Simulation summary

crystal, space group, case, theory, remark, ΔE_sub [eV]
BaCo2S3, Cmcm, "Se-on-S substitution (4-fold site), 1/12 substitution", r2SCAN+rVV10, doubtful: it includes the strain energy of another functional's geometry, 0.5
HfRhCoIn, I-4m2, "Cu-on-Rh substitution, 1/8 substitution", MACE-MPA-0 (machine-learned potential), -, 1.3